Simulation summary

YScN2 [C2/m] / PET-MAD-S 1.6 (machine-learned potential) / ΔEf -2.05 eV/atom
Pt₂Cu₅ [C2/c] / PET-OMat-S (machine-learned potential) / ΔEf -0.11 eV/atom
La2LuScO6 [P3m1] / HSE06 hybrid DFT / ΔEf -3.48 eV/atom
Cd4SnSe5 [I4/mmm] / PET-OMat-S (machine-learned potential) / ΔEf -0.47 eV/atom
ZrTiPd [P4/nmm] / DFT-LDA (remark: doubtful: it includes the strain energy of another functional's geometry) / ΔEf -0.44 eV/atom
RuCoNiCu₂Al₅ [Amm2] / r2SCAN meta-GGA / ΔEf -0.52 eV/atom
Y8ON5 [Cmmm] / TM (remark: doubtful: it includes the strain energy of another functional's geometry) / ΔEf -1.72 eV/atom
Hf₅TiZr₂O₂ [I4/mmm] / TM (remark: doubtful: it includes the strain energy of another functional's geometry) / ΔEf -1.11 eV/atom